First-principles data

A neutral missing Sb atom (V_{Sb}) in lithium barium antimonide LiBaSb [P6_3/mmc, no. 194] (24-atom cell, from the pure elements) was studied in DFT-HSE06 (remark: doubtful: it includes the strain energy of another functional's geometry), where its formation enthalpy equals 4.27 eV.

Within DFT-PBEsol, neutral antisite As on the Se sublattice (As_{Se}) in a sheet of AsSeCl (36-atom cell, from the pure elements) is found to have a formation enthalpy of 1.15 eV.

Neutral antisite Pt on the Ni sublattice (Pt_{Ni}) (site 1 of 2) in Co-Pt-Ni compound CoPtNi6 [P-6m2, no. 187] (24-atom cell, from the pure elements) was studied in PET-OMat-S (machine-learned potential), where its formation enthalpy equals 0.00 eV.

Neutral antisite W on the Ta sublattice (W_{Ta}) in Ta-W compound TaW4 [I4/m, no. 87] (25-atom cell, Ta-rich) was studied in DFT-PBEsol, where its formation enthalpy equals 0.41 eV.

Within PET-OMat-S (machine-learned potential), a neutral missing Sc atom (V_{Sc}) (site 3 of 3) in ordered ScSe0.8S0.2 [Immm, no. 71] (30-atom cell, from the pure elements) is found to have a formation enthalpy of 0.52 eV.

Within PET-OMat-S (machine-learned potential), a neutral missing P atom (V_{P}) (site 3 of 5) in In2Al6P5As3 [P3m1, no. 156] (48-atom cell, from the pure elements) is found to have a formation enthalpy of 2.02 eV.

A neutral H interstitial defect (H_{i}) in platinum telluride Pt3Te8 [R-3, no. 148] (33-atom cell, Te-rich) was studied in r2SCAN+D3(BJ) (remark: doubtful: it includes the strain energy of another functional's geometry), where its formation enthalpy equals 0.51 eV.

Neutral antisite Mo on the Rh sublattice (Mo_{Rh}) in Hf-Zr-Mo-Rh compound HfZrMoRh [P4mm, no. 99] (32-atom cell, from the pure elements) was studied in PET-OMAD-S (machine-learned potential), where its formation enthalpy equals 2.13 eV.

Within SOGGA, a neutral missing Sn atom (V_{Sn}) in Cd-Sn-Bi compound CdSnBi2 [I-42d, no. 122] (32-atom cell, from the pure elements) (remark: doubtful: it includes the strain energy of another functional's geometry) is found to have a formation enthalpy of 1.53 eV.

Within DFT-HSE06, a neutral V interstitial in MgMnVP2O8F2 [P-1] (30-atom cell, from the pure elements) (remark: doubtful: it includes the strain energy of another functional's geometry) is found to have a formation enthalpy of -4.93 eV.

A neutral missing Mg atom (V_{Mg}) in Mg-Pt-Pd-Ag compound MgPtPdAg [Pmmm, no. 47] (32-atom cell, from the pure elements) was studied in SevenNet-l3i5 (machine-learned potential), where its formation enthalpy equals 2.91 eV.

A neutral missing Ni atom (V_{Ni}) in Mo-Co-Ni compound Mo2CoNi [I4/mmm, no. 139] (32-atom cell, from the pure elements) was studied in SevenNet-l3i5 (machine-learned potential), where its formation enthalpy equals 1.88 eV.